Simulation summary

| Crystal | Case | Method | Remark | Result |
|---|---|---|---|---|
| amorphous InGaZnO4 of low density (4.75 g/cm³) | O atom (neighbours Zn at 2.05 Å (which has 5 O), In at 2.18 Å (5 O), In at 2.21 Å (6 O), In at 2.31 Å (6 O)), defect-free, quenched sample 1, rearranged to a lower form, 1 eV broadening, energy scale calibrated to ZnO's measured peak | r2SCAN with a full core hole | such values missed their lab check; a learned potential made the glass | onset of the O K-edge absorption (where the cross-section reaches 0.25 Mb) 531.39 eV; centroid of the O K-edge absorption (over 528 to 548 eV) 538.13 eV; peak energy of the O K-edge absorption (1st of 2 peaks) 533.3 eV; peak energy of the O K-edge absorption (2nd of 2 peaks) 539.0 eV |
| the reaction Rh(C2H4)2(Cp)* → Rh(cyclo[CCHCHCHCH])(C2H4)2* + H* on Al/Rh-terminated RhAl(110) | - | optB88-vdW//rev-vdW-DF2 | the same calculation in rev-vdW-DF2 missed its lab check | activation barrier from the adsorbed reactant 0.57 eV; energy of the transition state relative to the gas-phase reactant -0.28 eV |